crystal, symmetry, case, method, remark, result
Sr₂Au₃Zn₄Al, P-4m2, "neutral Sr vacancy defect, 30-atom cell", HSE, -, density of states N(E) averaged over approximately EF ± 0.4 eV 0.353 states/eV per atom
Hf₅S₆Se₄, C2/m, "isolated sheet, 1 layer", r2SCAN+D3(BJ), -, cleavage energy Ecl 0.33 J/m2
LaYCd₆, P4/mmm, -, GAM, -, enthalpy of formation -0.21 eV/atom
HfZrTa₂Te₈, P-3m1, -, r2SCAN+D3(BJ)-ATM, -, density of states N(E) averaged over approximately EF ± 0.4 eV 0.432 states/eV per atom
VCr₂Mn(100) surface, I4/mmm, 4.0 Å film, r²SCAN, -, density of states N(E) averaged over approximately EF ± 0.2 eV 1.122 states/eV per atom
Mg₂GeSi₂O₈(001) surface, C2/m, 15.2 Å film, rigid-ion Morse (force field), -, surface energy 1.81 J/m2
Cs₂LiFeCl₆, Fm-3m, -, GGA-PBEsol, not the ground state, enthalpy of formation -1.55 eV/atom
RbAgS₃, -, "(001)-cut slab, about 10 Å thick (on the ordered crystal's own axes), with O for the outermost S", sX-LDA, -, E_vac − E_CBM 3.03 eV
WPt5Zn4, P4/mmm, "(110) surface, 5.9 Å film", GGA-PBEsol, -, surface energy 2.15 J/m2
ZrWMo₂S₈, P-6m2, "neutral S vacancy defect (site 2 of 4), 36-atom cell", r2SCAN+SOC, -, density of states N(E) averaged over approximately EF ± 0.4 eV 0.153 states/eV per atom
Li₂O (lithia), Fm-3m, "(110) facet, 11.3 Å film", HSE, -, surface energy 1.01 J/m2
Ta₂W₃CrN₆, C2/m, -, MS-B86bl, doubtful: it includes the strain energy of another functional's geometry, enthalpy of formation -0.31 eV/atom
La₃Rh₂In₃, P-62m, -, PET-OMat-S (machine-learned potential), -, mean atomic volume 26.0 Å^3/atom
KCuTe(11-20) surface, P6₃/mmc, 8.8 Å film, LDA, -, E_vac − E_CBM 2.52 eV
In₄Al₃P₄As₃, Cm, "Si substituting for As (site 2 of 3), 1 in 9", r²SCAN, -, substitution energy 1.87 eV
ScTlGeBr6, P312, -, r2SCAN+D3(BJ)-ATM+SOC, doubtful, direction-averaged hole mass mh (harmonic mean) 4.098 m_e
Sr₂Ti₂Bi₂OF₂(100) surface, I4/mmm, 6.1 Å film, GGA-PBEsol, doubtful, density of states N(E) averaged over approximately EF ± 0.2 eV 0.510 states/eV per atom
Sr₂UCu₂S₅(010) surface, C2/m, 7.8 Å film, HSE, -, E_vac − E_VBM 4.51 eV
La₂CoCuO₆(11-20) surface, R-3, 10.9 Å film, r2SCAN+rVV10, doubtful, E_vac − E_CBM 5.30 eV
Cu2CrS4, P-42m, "sheet, 3 layers", HISS, -, E_vac − E_VBM 6.26 eV
WPd₄, I4/m, -, PET-OMat-S (machine-learned potential), -, lowest optical-branch frequency at the BZ center (negative for an imaginary mode) 116.4 1/cm
IrBiTe, P213, "(001) surface, 13.0 Å film", HSE, -, E_vac − E_CBM 4.30 eV
K2NiF4-type barium orthostannate, -, "Br substituting for O (next to 1 Sn), 1 in 20", HSE, doubtful: it includes the strain energy of another functional's geometry, substitution energy 3.94 eV
Hf₃ZrS₂Se₆, P3m1, "P substituting for S (site 1 of 2), 1 in 8", r2SCAN+rVV10, -, substitution energy 2.74 eV